At the r2SCAN level, delafossite LaCuO$_2$ [R$\bar{3}$m, #166] shows a volumetric mass density of 5.38 g cm⁻³, an energy relative to competing phases of 19 meV per atom and a cohesive energy E$_c$ of 5.87 eV atom⁻¹. According to r²SCAN+U, Ba2CoB6O12 [R-3] has a volumetric mass density of 4.07 g cm⁻³ and an energy relative to competing phases of 2 meV per atom. According to r2SCAN, LiCuBe$_6$Al [R3m, #160] has a volumetric mass density of 2.93 g cm⁻³, an energy relative to competing phases of 23 meV per atom, a cohesive energy E$_c$ of 3.61 eV atom⁻¹ and a total density of states (TDOS) at E$_F$ of 0.21 per eV per atom. According to r²SCAN+rVV10, MgAl$_2$Se$_4$ [R$\bar{3}$m, #166] has a volumetric mass density of 3.91 g cm⁻³, an energy relative to competing phases of 21 meV per atom and a cohesive energy E$_c$ of 4.00 eV atom⁻¹. According to r2SCAN, CaRe$_4$Si$_2$ [Cmmm, #65] has a volumetric mass density of 11.81 g cm⁻³, an energy relative to competing phases of 53 meV per atom, a cohesive energy E$_c$ of 6.24 eV atom⁻¹ and a total density of states (TDOS) at E$_F$ of 0.72 per eV per atom. According to r2SCAN, Sc$_4$MgB$_4$ON$_2$ [R3m, #160] has a volumetric mass density of 3.71 g cm⁻³, an energy relative to competing phases of 92 meV per atom, a cohesive energy E$_c$ of 6.16 eV atom⁻¹ and a total density of states (TDOS) at E$_F$ of 0.21 per eV per atom. At the r2SCAN level, Li3UN3 [Pm-3m] shows a volumetric mass density of 6.03 g cm⁻³, an energy relative to competing phases of -119 meV per atom and a cohesive energy E$_c$ of 4.67 eV atom⁻¹. According to r²SCAN+U, Cu$_2$HfO$_4$ [I4$_1$/a, #88] has a volumetric mass density of 8.70 g cm⁻³ and an energy relative to competing phases of 41 meV per atom. At the r2SCAN level, Hf$_5$TaC$_6$ [C2/m, #12] shows a volumetric mass density of 12.98 g cm⁻³, an energy relative to competing phases of -6 meV per atom, a cohesive energy E$_c$ of 8.17 eV atom⁻¹ and a total density of states (TDOS) at E$_F$ of 0.15 per eV per atom. At the r2SCAN level, Sc$_2$CuN [P4/nmm, #129] shows a volumetric mass density of 4.92 g cm⁻³, an energy relative to competing phases of 37 meV per atom, a cohesive energy E$_c$ of 5.37 eV atom⁻¹ and a total density of states (TDOS) at E$_F$ of 0.30 per eV per atom. At the r²SCAN+U level, WMoO4 [Cmmm] shows a volumetric mass density of 8.07 g cm⁻³ and an energy relative to competing phases of -51 meV per atom. Measurements on MgIn2S4 (Fd-3m) find a density of 4.132 g/cm³ (spinel, X-ray density). At the r2SCAN level, normal spinel magnesium indium sulfide shows a volumetric mass density of 4.03 g cm⁻³, an energy relative to competing phases of -10 meV per atom and a cohesive energy E$_c$ of 3.66 eV atom⁻¹. At the r2SCAN level, SiB$_4$As$_3$ [I$\bar{4}$2m, #121] shows a volumetric mass density of 4.56 g cm⁻³, an energy relative to competing phases of 180 meV per atom, a cohesive energy E$_c$ of 4.72 eV atom⁻¹ and a total density of states (TDOS) at E$_F$ of 0.19 per eV per atom. At the r2SCAN level, Co$_4$Be$_{17}$Al$_3$ [P$\bar{4}$m2, #115] shows a volumetric mass density of 3.80 g cm⁻³, an energy relative to competing phases of 5 meV per atom, a cohesive energy E$_c$ of 4.21 eV atom⁻¹ and a total density of states (TDOS) at E$_F$ of 0.17 per eV per atom. When KSbS2 (monoclinic, C2/c) is measured, the density is 3.26 g/cm³ (X-ray density). According to r²SCAN+rVV10, KSbS$_2$ [C2/c, #15] has a volumetric mass density of 3.52 g cm⁻³, an energy relative to competing phases of 59 meV per atom and a cohesive energy E$_c$ of 3.28 eV atom⁻¹. At the r2SCAN level, K$_3$Cu$_2$MgF$_9$ [Cmcm, #63] shows a volumetric mass density of 3.76 g cm⁻³, an energy relative to competing phases of 17 meV per atom and a cohesive energy E$_c$ of 4.10 eV atom⁻¹. At the r2SCAN level, ZnGaON [Pmn2$_1$, #31] (spin polarization neglected) shows a volumetric mass density of 5.89 g cm⁻³ and a cohesive energy E$_c$ of 4.11 eV atom⁻¹. At the r²SCANh level, CdGa30P30S [R3] (no spin) shows a volumetric mass density of 4.17 g cm⁻³. According to PBEsol, ThRu2Os2As10P2 [C2/m] has a volumetric mass density of 9.03 g cm⁻³ and an energy relative to competing phases of 17 meV per atom. In experiments on CdAl2S4 (I-4), the density is 3.06 g/cm³ (thiogallate). According to r²SCAN+rVV10, defect chalcopyrite cadmium thioaluminate [I$\bar{4}$, #82] has a volumetric mass density of 3.13 g cm⁻³, an energy relative to competing phases of -29 meV per atom and a cohesive energy E$_c$ of 4.17 eV atom⁻¹. In the lab, Cu2Te (phase not stated) shows a density of 7.27 g/cm³. According to r²SCAN+D4, copper(I) telluride (Cu$_2$Te) [P$\bar{3}$m1, #164] has a volumetric mass density of 8.07 g cm⁻³, an energy relative to competing phases of 316 meV per atom and a total density of states (TDOS) at E$_F$ of 0.43 per eV per atom. According to optB86b-vdW, MgAl5 [Cmcm] has a volumetric mass density of 2.53 g cm⁻³, an energy relative to competing phases of 33 meV per atom and a total density of states (TDOS) at E$_F$ of 0.41 per eV per atom. According to r2SCAN, Gd2CoOsB4 [P21/m] has a volumetric mass density of 10.27 g cm⁻³, an energy relative to competing phases of 55 meV per atom, a cohesive energy E$_c$ of 6.20 eV atom⁻¹ and a total density of states (TDOS) at E$_F$ of 0.29 per eV per atom. According to r2SCAN, K$_8$Ba$_4$Y$_4$Se$_{11}$SI$_3$Br [Pm, #6] has a volumetric mass density of 4.03 g cm⁻³, an energy relative to competing phases of 63 meV per atom and a cohesive energy E$_c$ of 4.12 eV atom⁻¹. According to r2SCAN, HfMoC$_2$ [R$\bar{3}$m, #166] has a volumetric mass density of 10.99 g cm⁻³, a cohesive energy E$_c$ of 7.35 eV atom⁻¹ and a total density of states (TDOS) at E$_F$ of 0.30 per eV per atom. According to PBEsol, Ti$_9$Ge$_5$Si$_2$ [I$\bar{4}$2m, #121] has a volumetric mass density of 5.80 g cm⁻³, an energy relative to competing phases of 65 meV per atom and a total density of states (TDOS) at E$_F$ of 0.43 per eV per atom. At the r2SCAN level, Ag$_2$CdGeTe$_4$ [I$\bar{4}$, #82] shows a volumetric mass density of 5.85 g cm⁻³, an energy relative to competing phases of -5 meV per atom and a cohesive energy E$_c$ of 2.69 eV atom⁻¹. According to r²SCAN+rVV10, Sn$_3$AsTe$_2$ [P$\bar{3}$m1, #164] has a volumetric mass density of 6.65 g cm⁻³, an energy relative to competing phases of 35 meV per atom, a cohesive energy E$_c$ of 3.23 eV atom⁻¹ and a total density of states (TDOS) at E$_F$ of 0.44 per eV per atom. At the r²SCAN+U level, CdZnMo$_3$O$_8$ [P6$_3$mc, #186] shows a volumetric mass density of 6.46 g cm⁻³ and an energy relative to competing phases of 103 meV per atom. According to r2SCAN, Al$_2$Ti$_3$Si$_2$O$_{13}$ [P312, #149] has a volumetric mass density of 3.53 g cm⁻³, an energy relative to competing phases of 72 meV per atom and a cohesive energy E$_c$ of 6.54 eV atom⁻¹. According to r2SCAN, SrC$_6$F [P$\bar{3}$m1, #164] has a volumetric mass density of 3.28 g cm⁻³, an energy relative to competing phases of 37 meV per atom, a cohesive energy E$_c$ of 6.84 eV atom⁻¹ and a total density of states (TDOS) at E$_F$ of 0.18 per eV per atom. According to r2SCAN, tetragonal Nd₂BiHfO₄ [P4/mmm, tetragonal] has a volumetric mass density of 8.80 g cm⁻³, an energy relative to competing phases of 141 meV per atom and a total density of states (TDOS) at E$_F$ of 0.07 per eV per atom.